Computed values

At the B2GP-PLYP-D3(BJ)//ωB97X-D3(BJ) level, the gas-phase dissociative electron attachment e⁻ + AlMe3(CO) → AlMe2(CO)⁻ + CH3 (remark: not checked against measurements) shows a thermochemical threshold energy at 0 K of 2.56 eV. According to B2GP-PLYP-D3(BJ)//ωB97X-D3(BJ), the gas-phase dissociative ionization e⁻ + Zn(CH2tBu)Cl → ZnCl⁺ + CH2tBu + 2 e⁻ (remark: not checked against measurements) has a thermochemical threshold energy at 0 K of 11.99 eV. At the B2GP-PLYP-D3(BJ)//ωB97X-D3(BJ) level, the gas-phase DEA reaction TaO(NH<sub>2</sub>) + e⁻ → Ta(NH<sub>2</sub>) + O⁻ (remark: not checked against measurements; spin-contaminated) shows a thermochemical threshold energy at 0 K of 6.77 eV. According to B2GP-PLYP-D3(BJ)//ωB97X-D3(BJ), the gas-phase dissociative electron attachment e⁻ + CoHCl → CoCl + H⁻ (remark: not checked against measurements; spin-contaminated; an electronic state is unsure) has a thermochemical threshold energy at 0 K of 2.55 eV. According to CCSD(T)//ωB97X-D3(BJ), the gas-phase DEA reaction Al(CF<sub>3</sub>)Cl + e⁻ → Al(CF<sub>3</sub>) + Cl⁻ (remark: not checked against measurements) has a thermochemical threshold energy at 0 K of -0.19 eV. At the r2SCAN-D4//ωB97X-D3(BJ) level, the electron-induced dipolar dissociation of gaseous GeF(NH<sub>2</sub>) into F⁻ and Ge(NH<sub>2</sub>)⁺ (remark: not checked against measurements) shows a thermochemical threshold energy at 0 K of 9.18 eV. According to CCSD(T)//ωB97X-D3(BJ), the gas-phase dissociative electron attachment e⁻ + HfCpBr → HfBr + Cp⁻ (remark: not checked against measurements; a ground state's spin is unsure) has a thermochemical threshold energy at 0 K of 2.83 eV. At the r2SCAN-D4//ωB97X-D3(BJ) level, the reaction P(SiH<sub>3</sub>)<sub>2</sub>(g) + e⁻ → P(SiH<sub>3</sub>)(g) + SiH<sub>3</sub>⁺(g) + 2e⁻ (remark: not checked against measurements) shows a thermochemical threshold energy at 0 K of 11.16 eV. At the CCSD(T)//ωB97X-D3(BJ) level, the gas-phase ion-pair formation e⁻ + SnMe2 → SnMe⁺ + CH3⁻ + e⁻ (remark: not checked against measurements) shows a thermochemical threshold energy at 0 K of 9.09 eV. At the PBE0-D3(BJ)//ωB97X-D3(BJ) level, the gas-phase dissociative electron attachment e⁻ + SiMe3(vinyl) → SiMe2(vinyl)⁻ + CH3 (remark: not checked against measurements) shows a thermochemical threshold energy at 0 K of 2.82 eV. According to r2SCAN-D4//ωB97X-D3(BJ), dissociative ionization of gaseous HC<sub>3</sub>N into CHCC + N⁺ + 2 e⁻ by electron impact (parent molecule: cyanoacetylene) has a thermochemical threshold energy at 0 K of 22.96 eV. At the CCSD(T)//ωB97X-D3(BJ) level, the gas-phase dissociative ionization e⁻ + InMe2(OiPr) → InMe2 + OiPr⁺ (rearranged) + 2 e⁻ (remark: not checked against measurements) shows a thermochemical threshold energy at 0 K of 9.27 eV.